{"compound": "beta-USi2", "space_group": "P6/mmm, hexagonal", "system": "(11-20) face, film thickness 10.0 Å", "method": "HSE06", "remark": "doubtful: the cells may be in different spin or electronic states, so their differences needn't come from the stated change", "magnetization M [μ_B/atom]": 0.78}
{"compound": "Ni2Si", "space_group": "Pmmn", "method": "r²SCAN", "lattice parameter a [angstrom]": 2.705, "lattice constant b [angstrom]": 3.749, "unit cell dimension c [angstrom]": 6.378}
{"compound": "PdCo7Si2Ge2", "space_group": "Pm, monoclinic", "system": "V_Co^{0} center (site 7 of 7), 24-site supercell", "method": "r²SCAN+rVV10", "density of states within about 0.4 eV of the Fermi energy [states/eV per atom]": 0.549, "spin polarization near the Fermi level [%]": -32.96, "M_tot per cell [μB]": 10.77, "maximum site-projected spin moment [μB]": 1.779}
{"compound": "Ti2CuAl3", "space_group": "P6_3/mmc, hexagonal", "method": "r²SCAN", "remark": "doubtful", "formation enthalpy [eV atom⁻¹]": -0.45}